First-principles data

[HSE06-D3(BJ)//r²SCAN+rVV10] amorphous WO3 surface bearing 4.1 OH groups per square nanometer, a model of the native oxide on W metal, reaction MoOF4 → MoOF3* + F*, simulation cell cross-section 1.46 nm² (remark: not checked against measurements; one patch of a glass that a learned potential made; other bonds change too): ΔEr for forming the adsorbed products from the non-interacting reactants = -0.66 eV
[optB88-vdW//rev-vdW-DF2] adsorbed SiBrCl on Si-terminated tetragonal WSi2(112) (remark: the same calculation in rev-vdW-DF2 missed its lab check): ΔEf [HCl(g)/SiH4(g)/HBr(g)/H2(g) reference] = -2.48 eV
[PBEsol + Landauer transport] Al-substituted Σ5 (310)[001] STGB (Ni site) of CsCl-type NiAl, areal solute density 3.86 atoms/nm² (remark: the same calculation in r2SCAN missed its lab check on pure metals' clean boundaries; the solute changed the boundary's structure; may not be converged): added area-specific resistance vs. the undoped boundary = 0.244 fΩ m², area-normalized resistance = 0.800 fΩ m², average electron reflection coefficient = 44.6 %, Landauer conductance per unit area = 0.5573 ×10¹⁵ S/m²
[PBEsol on rescaled r²SCAN geometries] Ru [P63/mmc] (remark: not checked against measurements): area-normalized bulk ballistic conductance G_bal/A along [11-20] at 300 K = 1.47 ×10¹⁵ S/m²
[r²SCAN ΔSCF] TiN(001)/a-ZrO2/TiN(001) (+5.2 O/nm²), mean line of the regular Ti atoms inside the electrode in a stack (remark: one small model of the interface): Ti 2p3/2 core-electron binding energy (CEBE) from the Fermi level, with one-line calibration to experiment = 455.08 eV
[ωB97M-V//ωB97X-D3(BJ)] gas-phase dissociation MoCp(allyl)(CO)2 → MoCp(CO)2 + allyl (remark: not checked against measurements): energy required to break the bond at T = 0 K = 3.37 eV
[r²SCAN] Zn5Ca [No. 191] (remark: not checked against measurements): open-sheet share of the Fermi surface area = 91 %, closed hole pockets, proportion of FS area = 8 %
[rev-vdW-DF2//r²SCAN+rVV10] initially bare Ge(100), with buckled dimers (p(2×2)), after adsorbing 6.3 HF per nm², removal of one surface atom as GeF2(g), 1.28 nm² cell (remark: not checked against measurements; a rebuilt layer, which a real surface needn't reach; an upper bound): energy required for removal at the least strongly held site found, any ligands being taken from the surface = 1.67 eV